| formula | space group | theory | result | lab value |
|---|---|---|---|---|
| Mn2Co3Si | Cmmm | r2SCAN | density ρ 7.81 g cm⁻³; signed distance to the hull of all other phases (positive above) 58 meV/atom; cohesive energy Ec 4.55 eV/atom; density of states at the Fermi level 0.41 per eV per atom | - |
| intermetallic PdCu4 | No. 84 | r2SCAN | density ρ 9.80 g cm⁻³; signed distance to the hull of all other phases (positive above) 14 meV/atom; cohesive energy Ec 4.00 eV/atom; density of states at the Fermi level 0.30 per eV per atom | - |
| wurtsalt ZrZnN2 | - | r2SCAN+rVV10 | density ρ 6.29 g cm⁻³; signed distance to the hull of all other phases (positive above) -53 meV/atom; cohesive energy Ec 5.49 eV/atom | - |
| barium copper telluride BaCu2Te2 | No. 62 | r2SCAN+rVV10 | density ρ 6.81 g cm⁻³; signed distance to the hull of all other phases (positive above) 16 meV/atom; cohesive energy Ec 3.97 eV/atom | - |
| Ga2GeTe | I-42d | PBEsol | density ρ 5.37 g cm⁻³; signed distance to the hull of all other phases (positive above) -1 meV/atom | - |
| sodium tetrahydroborate (NaBH4) | No. 137 | r2SCAN+rVV10 | density ρ 1.20 g cm⁻³; cohesive energy Ec 3.19 eV/atom | NaBH4 (phase not stated): density = 1.07 g/cm³ (298 K, cubic crystals) |
| intermetallic AuAl | No. 62 | r2SCAN | density ρ 10.77 g cm⁻³; signed distance to the hull of all other phases (positive above) 5 meV/atom; cohesive energy Ec 3.91 eV/atom; density of states at the Fermi level 0.23 per eV per atom | AuAl (monoclinic B31, P21/m): density = 10.7 g/cm³ |
| Sr3InP3 | Pnma | r2SCAN | density ρ 4.02 g cm⁻³; signed distance to the hull of all other phases (positive above) -32 meV/atom; cohesive energy Ec 3.73 eV/atom | density = 4.06 g/cm³ (orthorhombic, X-ray density) |
| silver tin fluoride AgSnF6 | No. 2 | r2SCAN | density ρ 4.86 g cm⁻³; signed distance to the hull of all other phases (positive above) -33 meV/atom; cohesive energy Ec 3.60 eV/atom | - |
| calcium beryllium oxide CaBeO2 | No. 152 | r2SCAN | density ρ 3.21 g cm⁻³; signed distance to the hull of all other phases (positive above) 33 meV/atom; cohesive energy Ec 5.94 eV/atom | - |
| SrRaNI | No. 166 | r2SCAN+rVV10 | density ρ 6.28 g cm⁻³; signed distance to the hull of all other phases (positive above) 17 meV/atom; cohesive energy Ec 3.69 eV/atom | - |
| Cd2Mg2TeSe3 | No. 5 | r2SCAN+rVV10 | density ρ 4.61 g cm⁻³; signed distance to the hull of all other phases (positive above) 47 meV/atom; cohesive energy Ec 3.10 eV/atom | - |
| titanium indium nitride Ti3InN | No. 221 | r2SCAN | density ρ 6.13 g cm⁻³; signed distance to the hull of all other phases (positive above) 28 meV/atom; cohesive energy Ec 5.22 eV/atom; density of states at the Fermi level 0.43 per eV per atom | density = 6.15 g/cm³ (cubic, X-ray density) |
| thorium magnesium carbide Th3MgC | No. 221 | r2SCAN | density ρ 9.04 g cm⁻³; signed distance to the hull of all other phases (positive above) 22 meV/atom; cohesive energy Ec 5.60 eV/atom; density of states at the Fermi level 0.66 per eV per atom | - |
| intermetallic Ce2Ni5Ga5 | No. 47 | r2SCAN | density ρ 8.29 g cm⁻³; signed distance to the hull of all other phases (positive above) 6 meV/atom; cohesive energy Ec 4.32 eV/atom; density of states at the Fermi level 0.85 per eV per atom | - |
| sphalerite (zinc sulphide) | - | r2SCAN+rVV10 | density ρ 4.18 g cm⁻³; signed distance to the hull of all other phases (positive above) -571 meV/atom; cohesive energy Ec 3.34 eV/atom | density = 4.09 g/cm³ (sphalerite), cohesive energy = 609 kJ/mol (zinc blende) |